Simulation summary

Compound  Case  Functional  Remark  Result
Ru(0001) at a terrace loading of 8.9 O/nm²  etch step *RuO + *O → RuO2(g) (the Ru is an adatom, and takes O from the terrace), 1.01 nm² slab cell  r2SCAN+rVV10  not checked against measurements; a structure isn't fully relaxed; its electronic state is in doubt; the open-shell product is less sure  reaction energy including product desorption 3.98 eV; energy change on desorption of the gaseous product 4.27 eV; product desorption energy, starting from its lowest-energy adsorption mode found 4.50 eV
bare C54-TiSi2(001)  reaction [C5H7O2]* + Ru(tmm)(CO)3 → [C5H7O2]Ru(tmm)(CO)2* + CO (Ru(tmm)(CO)3 = tricarbonyl(trimethylenemethane)ruthenium) at a full inhibitor layer of acetylacetone (enol) (bound by Hacac → C5H7O2* + H*; 2.6 per nm²), 1.57 nm² cell  optB88-vdW//r2SCAN+rVV10  not checked against measurements; the slab has a lower form  net reaction energy with reactants and products at infinite separation 1.71 eV
CH3N(CH2)CH3* → CH3N(CH)CH3* + H* on the Al-terminated Al3Ti(110) surface  -  rev-vdW-DF2  not checked against measurements  ΔE_rxn (species adsorbed separately) 0.63 eV
Re(0001) with 8.6 F per nm² on its terrace  etch step *ReO3 + *F → ReO3F(g) (the Re is an adatom, and takes F from the terrace), 1.05 nm² cell  RPBE//r2SCAN+rVV10  not checked against measurements  reaction energy to the adsorbed product in its most stable configuration found -0.16 eV
silicon (100)-(2×1) with a single hydrogen on each dimer atom  etch step H(g) → H (on the site's own Si), with the surface's Ge-Si parted (the first reaction of H• near the Si-Si back bond of (*Ge)(*Si)(*SiH)SiH; Ge in place of one of the site's Si neighbours), 1.18 nm² slab cell  HSE06-D3(BJ)//r2SCAN+rVV10 with a CCSD(T) cluster correction  not checked against measurements  product energy with respect to the separated reactants -1.04 eV
fluorinated monoclinic HfO2(-111), with 18.3 F per nm²  ligand transfer F* + SiHCl(CH3)2 → Cl* + SiHF(CH3)2, which hands Cl to a top Hf atom (originally bonded to 5 F and 3 O), 1.31 nm² cell  RPBE//r2SCAN+rVV10  not checked against measurements; the ligand ends on another atom; the starting site has a lower form; the surface is metastable, as it has a lower form  reaction energy ΔE = E(separated products) − E(separated reactants) 0.31 eV
the reaction P2* → 2 P* on Si-terminated MnP-type RhSi(011) (axes b < a < c)  -  r2SCAN+rVV10//rev-vdW-DF2  not checked against measurements  ΔE_rxn (species adsorbed separately) -0.36 eV
clean Mo(110) surface  reaction MoOCl4 → MoOCl3* + Cl* at a full inhibitor layer of 3-hexyne (bound by hexyne → C6H9* + ½ H2; 3.3 per nm²), in-plane cell area 1.54 nm²  rev-vdW-DF2//r2SCAN+rVV10  not checked against measurements; a product has no bond to the surface, and might desorb  reaction energy with the products still adsorbed, referenced to the separated reactants -1.80 eV
β-Si3N4(0001) with mixed OH/NH termination (6.0 and 6.0 groups per nm², respectively)  reaction O-H* + HfCp2Me2 → O-Hf(C5H5)Me2* + CpH (HfCp2Me2 = bis(cyclopentadienyl)dimethylhafnium), in-plane cell area 1.50 nm²  HSE06-D3(BJ)//r2SCAN+rVV10  not checked against measurements; the slab has a lower form  reaction energy with the products still adsorbed, referenced to the separated reactants -0.86 eV; net reaction energy with reactants and products at infinite separation -0.49 eV; gaseous product desorption energy 0.37 eV
a-SiO2 with an OH site density of 4.1 sites/nm²  reaction O-H* + CoCp2 → O-Co(C5H5)* + CpH (CoCp2 = bis(cyclopentadienyl)cobalt), in-plane cell area 1.45 nm²  r2SCAN+rVV10  not checked against measurements; one patch of a glass that a learned potential made; other bonds change too; the slab has a lower form  reaction energy with the products still adsorbed, referenced to the separated reactants -0.65 eV
reaction Ti(CH3CH(CH3)O)(NH)* → Ti(CH3CH(CH3)O)* + NH* on N/Ti-terminated TiN(100)  -  rev-vdW-DF2  this method puts whole depositions too far uphill  ΔE_rxn (species adsorbed separately) 2.48 eV
reaction Al(C2H5)(acac)* → Al(acac)* + C2H5* on Al-terminated θ-CuAl2(001)  acac: acetylacetonate  optB88-vdW//rev-vdW-DF2  this method puts whole depositions too far uphill; the surface itself rearranges  ΔE_rxn (species adsorbed separately) 0.67 eV
hydroxylated monoclinic ZrO2(-111), with 4.5 bridging OH per nm², carrying the product of O-H* + RuCp2 → O-Ru(C5H5)* + CpH  reaction Ru(C5H5)* + H2 → RuH* + CpH, in-plane cell area 1.33 nm²  ωB97M-V//r2SCAN+rVV10  not checked against measurements; the precursor's own reaction is doubtful  reaction energy with the products still adsorbed, referenced to the separated reactants 0.52 eV; net reaction energy with reactants and products at infinite separation 3.57 eV; gaseous product desorption energy 3.06 eV
a-WO3 with 4.1 OH/nm² (W native oxide model)  reaction Hf(NO3)4 → Hf(NO3)3* + NO3*, in-plane cell area 1.46 nm²  optB88-vdW//r2SCAN+rVV10  not checked against measurements; one patch of a glass that a learned potential made  reaction energy from the separated reactants to the adsorbed products, with the surface annealed -1.36 eV
Ir(111) clean surface  reaction Br* + H* → HBr (ligand's removal by adsorbed hydrogen; following HBr → Br* + H*), in-plane supercell area 1.02 nm²  rev-vdW-DF2//r2SCAN+rVV10  not checked against measurements  ΔE_rxn (separated products) 1.71 eV; ΔE_rxn (adsorbed products, before desorption) 1.36 eV; ΔE_des of the gaseous product 0.34 eV
Si22C22O33H66 model of organosilicate glass (SiCOH) with a methyl-to-silicon ratio of 1  reaction Si-O + HBr → Si-Br + H-O of one molecule with one Si-O bond, at one 1.64 Å bond picked for a low transition state, with the attacked Si bonded to O at 1.61, O at 1.64, O at 1.64 and C at 1.84 Å, and the leaving O to 2 Si at an angle of 127° to the bond  PBE0-D3(BJ) on r2SCAN+rVV10 geometries  the same calculation in r2SCAN+rVV10 missed its lab check on reaction energies; the glass is a bond-switching model  reaction energy relative to the gas-phase molecule and the pristine glass (negative = exothermic) 0.15 eV
the reaction CH3CH2CH2CH* → CH3CH2CH2C* + H* on Ru/Si-terminated CsCl-type RuSi(110)  -  optB88-vdW//rev-vdW-DF2  not checked against measurements  ΔE_rxn (species adsorbed separately) -0.11 eV
the reaction cyclo[CCHCH2CHCHCHCH2CH]* → cyclo[CCCH2CHCHCHCH2CH]* + H* on Rh(111)  -  r2SCAN+rVV10//rev-vdW-DF2  not checked against measurements; the slab's lower magnetic state isn't used  ΔE_rxn (species adsorbed separately) -0.14 eV
reaction of surface-bound MoCl5 with one hydrogen adatom that leaves MoCl4 and HCl adsorbed on the Mo/N-terminated (001) face of beta-phase Mo2N  -  r2SCAN+rVV10//rev-vdW-DF2  this method puts whole depositions too far uphill; may include the slab's own magnetism  ΔE_rxn (species adsorbed separately) 1.00 eV
AlCl2* → AlCl* + Cl* on W(110)  -  r2SCAN+rVV10//rev-vdW-DF2  this method puts whole depositions too far uphill; a pose with a barely broken bond is lower  ΔE_rxn (species adsorbed separately) -0.74 eV
hydroxylated α-Al2O3(0001) surface (15.3 bridging OH nm⁻²)  reaction O-H* + O-Hf(NEtMe)3* → (O)2Hf(NEtMe)2* + HNEtMe (later ligand exchange; following O-H* + Hf(NEtMe)4 → O-Hf(NEtMe)3* + HNEtMe; the grafted Hf is bonded to one O and two OH of the surface), in-plane supercell area 1.37 nm²  ωB97M-V//r2SCAN+rVV10  not checked against measurements  ΔE_rxn (separated products) 0.85 eV; reaction energy to the separated products at the best site found 0.29 eV; ΔE_rxn (adsorbed products, before desorption) -0.23 eV; ΔE_des of the gaseous product 1.08 eV
Ti(CH2)Cl3(ads) → TiCl3(ads) + CH2(ads) on γ-TiAl(110) with Al termination  -  optB88-vdW//rev-vdW-DF2  this method puts whole depositions too far uphill  ΔE_rxn (species adsorbed separately) -0.24 eV
reaction Ni(dmap)* → Ni(CH3N(CH3)CH2C(CH3)O)* + H* on Ni(111)  dmap: 1-dimethylamino-2-propoxide  rev-vdW-DF2  this method puts whole depositions too far uphill  ΔE_rxn (species adsorbed separately) 0.11 eV
CH3CHC* → CH2CHC* + H* on the Al-terminated Al3Ta(110) surface  -  RPBE//rev-vdW-DF2  not checked against measurements  ΔE_rxn (species adsorbed separately) 0.81 eV
scission of surface-bound Al(CH3)BrCl into surface-bound AlBrCl and CH3 on the Al/Sc termination of Al3Sc(111)  -  optB88-vdW//rev-vdW-DF2  this method puts whole depositions too far uphill  ΔE_rxn (species adsorbed separately) 0.36 eV
CH3CHC* → CH2CHC* + H* on the Si-terminated (10-11) surface of hexagonal MoSi2  -  RPBE//rev-vdW-DF2  not checked against measurements  ΔE_rxn (species adsorbed separately) 0.34 eV
CH3NH* → CH3N* + H* on the Si-terminated tetragonal WSi2(112) surface  -  rev-vdW-DF2  not checked against measurements  ΔE_rxn (species adsorbed separately) -0.14 eV
TaNBr3* decomposition to TaBr3* + N* on the N termination of ε-TaN(10-11)  -  RPBE//rev-vdW-DF2  this method puts whole depositions too far uphill  ΔE_rxn (species adsorbed separately) 1.14 eV
reaction Ir(Me-amd)* → Ir(CH3NC(CH3)NCH2)* + H* on Al/Ir-terminated IrAl(110)  Me-amd: N,N'-dimethylacetamidinate  optB88-vdW//rev-vdW-DF2  this method puts whole depositions too far uphill  ΔE_rxn (species adsorbed separately) -0.22 eV
the reaction CH2NH* → CH2* + NH* on Si-terminated NbSi2(10-12)  -  RPBE//rev-vdW-DF2  not checked against measurements; the surface itself rearranges  ΔE_rxn (species adsorbed separately) -0.92 eV
splitting of surface-bound NH3 into surface-bound NH2 and one hydrogen adatom on the nickel/silicon-terminated (010) face of NiSi (b the shortest axis, c the longest)  -  RPBE//rev-vdW-DF2  not checked against measurements  ΔE_rxn (species adsorbed separately) -0.22 eV
bare Co(0001)  reaction Ru(tmm)(CO)3 → C7H5O3Ru* + H* (by C-H scission; Ru(tmm)(CO)3 = tricarbonyl(trimethylenemethane)ruthenium) at a full inhibitor layer of ethanol (bound by EtOH → C2H5O* + ½ H2; 5.4 per nm²), 1.47 nm² cell  optB88-vdW//r2SCAN+rVV10  not checked against measurements; the inhibitors move aside, over an unknown barrier  reaction energy with the products still adsorbed, referenced to the separated reactants 0.92 eV